compound	symmetry	theory	remark	mixing energy relative to Ag and Co in the Fm-3m structure [meV atom⁻¹]
CoAg3	Pm-3m, no. 221	LDA	doubtful: it includes the strain energy of another functional's geometry	386.9
CoAg	P4/mmm, no. 123	LDA	doubtful: it includes the strain energy of another functional's geometry	480.7
Co3Ag	Pm-3m	LDA	doubtful: it includes the strain energy of another functional's geometry	359.8